Computed values

According to rev-vdW-DF2, cyclo-[C(CH(CH₂)(CH₃))CHCHC(CH₃)CHCH] on Ru(101̄5) has an adsorbate net charge from Bader charge analysis of -0.42 e, a change in work function due to adsorption of one adsorbate per 1.69 nm² of -0.63 eV and a highest adsorbate normal-mode frequency (harmonic approximation) of 3073 cm⁻¹.

According to rev-vdW-DF2, adsorbed NH₃ on Mo(110) with preadsorbed F at 10.7 atoms/nm² (supercell area of 1.12 nm²) (remark: the layer has a lower arrangement that the search missed) has an adsorbate net charge from Bader charge analysis of 0.15 e, a ΔΦ_ads of -0.62 eV and a highest adsorbate normal-mode frequency (harmonic approximation) of 3430 cm⁻¹.